With HSE06, we obtain for YScNb2Si2 [Ima2] a DOS near EF (about ±0.4 eV) of 0.626 states/eV per atom. Calculations on Ta10FeCo [I4/mmm] with r2SCAN yield a DOS near EF (about ±0.4 eV) of 0.915 states/eV per atom, a spin polarization around the Fermi energy of 12.75 % and a largest local magnetic moment (spin contribution) of 1.692 μ_B. Calculations on Sn2Si4C3Ge3 [No. 25] (ε_biax = +2% in the (010) plane, all other strains zero) with LDA yield a DOS near EF (about ±0.4 eV) of 0.049 states/eV per atom. Calculations on Mg4Zr4NiPd7 [Cm] with HSE06 yield a DOS near EF (about ±0.4 eV) of 0.518 states/eV per atom. With optB88-vdW, we obtain for CaGaAl [P63/mmc] (on the lattice of CaGaSn) a DOS near EF (about ±0.4 eV) of 0.500 states/eV per atom. With PBEsol, we obtain for Ti2Ir2CoCuAl2 [P-4m2] (spins parallel) a DOS near EF (about ±0.4 eV) of 0.563 states/eV per atom, a spin polarization around the Fermi energy of 20.67 % and a largest local magnetic moment (spin contribution) of 1.048 μ_B. With BEEF-vdW, we obtain for SnZnAg2S2Te2 [No. 40] a DOS near EF (about ±0.4 eV) of 0.356 states/eV per atom. With r2SCAN+D3(BJ), we obtain for yttrium dodecaboride [No. 225] (cell parameters taken from UB12) a DOS near EF (about ±0.4 eV) of 0.071 states/eV per atom. With LDA, we obtain for Ag2Sb2MnSe6 [No. 12] (cell parameters taken from Ag2Sb2MnS6) a DOS near EF (about ±0.4 eV) of 0.380 states/eV per atom, a spin polarization around the Fermi energy of 31.13 % and a largest local magnetic moment (spin contribution) of 3.450 μ_B. With PBEsol, we obtain for NbTiZr4N6 [No. 38] a DOS near EF (about ±0.4 eV) of 0.337 states/eV per atom. Calculations on PbRhSc [No. 62] with LDA yield a DOS near EF (about ±0.4 eV) of 0.557 states/eV per atom. Calculations on NaLiAgF6 [P-31c] with SCAN (remark: doubtful: the average over energy may be far from the value at the Fermi level itself, and can even change the other way) yield a DOS near EF (about ±0.4 eV) of 0.612 states/eV per atom. Calculations on Y3Si [No. 221] with HSE06 yield a DOS near EF (about ±0.4 eV) of 1.049 states/eV per atom. With HSEsol, we obtain for Ni2RuTi2Si5 [No. 123] a DOS near EF (about ±0.4 eV) of 0.353 states/eV per atom. Calculations on HfCoGe [Pnma] (+0.5% uniaxial strain along [010]) with r2SCAN yield a DOS near EF (about ±0.4 eV) of 0.659 states/eV per atom, a strain energy per atom of 0.247 meV/atom and a uniaxial stress (tension positive) of 1.020 GPa. Calculations on In8CuPdNi2 [No. 89] with HSE06 yield a DOS near EF (about ±0.4 eV) of 0.346 states/eV per atom. With TM, we obtain for SnV2O6 [No. 162] (NSP calculation) a DOS near EF (about ±0.4 eV) of 0.691 states/eV per atom. Calculations on iridium(VI) oxide [No. 167] with MS-B86bl yield a DOS near EF (about ±0.4 eV) of 0.528 states/eV per atom. Calculations on B4Al3NAs6 [R3m] with TASK yield a DOS near EF (about ±0.4 eV) of 0.056 states/eV per atom. Calculations on GeSnC2 [P3m1] with TPSS yield a DOS near EF (about ±0.4 eV) of 0.100 states/eV per atom. With SOGGA, we obtain for TaTiRuO6 [No. 102] a DOS near EF (about ±0.4 eV) of 0.324 states/eV per atom, a spin polarization around the Fermi energy of -46.92 % and a largest local magnetic moment (spin contribution) of 0.734 μ_B. With mBEEF, we obtain for Pu2C3-type diyttrium tricarbide a DOS near EF (about ±0.4 eV) of 0.337 states/eV per atom. With WC, we obtain for NiMgO2 [No. 123] a DOS near EF (about ±0.4 eV) of 0.437 states/eV per atom, a spin polarization around the Fermi energy of -26.99 % and a largest local magnetic moment (spin contribution) of 1.121 μ_B. Calculations on Mn3NP [No. 63] (ferromagnetically ordered) with OFR2 yield a DOS near EF (about ±0.4 eV) of 0.678 states/eV per atom, a spin polarization around the Fermi energy of -17.74 % and a largest local magnetic moment (spin contribution) of 2.526 μ_B. Calculations on Co3Ru7Mo2 [No. 6] ([100]–[010] shear strain: +4.5%) with PBEsol yield a DOS near EF (about ±0.4 eV) of 0.926 states/eV per atom, a spin polarization around the Fermi energy of -0.48 %, a largest local magnetic moment (spin contribution) of 0.513 μ_B, a strain energy per atom of 13.40 meV/atom and a shear stress of 7.385 GPa. With WC, we obtain for ZnPd4O8 [No. 166] a DOS near EF (about ±0.4 eV) of 0.527 states/eV per atom. Calculations on C16H8Br8GaS4Se8 [No. 15] (uniaxially strained by +1% along [001], zero transverse strain) with r2SCAN+D3(BJ)-ATM yield a DOS near EF (about ±0.4 eV) of 0.069 states/eV per atom. With LDA, we obtain for La [P63/m] a DOS near EF (about ±0.4 eV) of 1.692 states/eV per atom. With PBEsol, we obtain for Ga7N6Sb [R3m] a DOS near EF (about ±0.4 eV) of 0.086 states/eV per atom. With LDA, we obtain for ReTiTe4 [No. 164] a DOS near EF (about ±0.4 eV) of 0.718 states/eV per atom. With r2SCAN, we obtain for TaBe12 [No. 139] a DOS near EF (about ±0.4 eV) of 0.180 states/eV per atom. Calculations on Cr3WTi2C6 [C2/m] (-1.5% uniaxial strain along [010]) with BEEF-vdW yield a DOS near EF (about ±0.4 eV) of 0.579 states/eV per atom, a spin polarization around the Fermi energy of 38.42 %, a largest local magnetic moment (spin contribution) of 1.699 μ_B, a strain energy per atom of 2.368 meV/atom and a uniaxial stress (tension positive) of -4.951 GPa.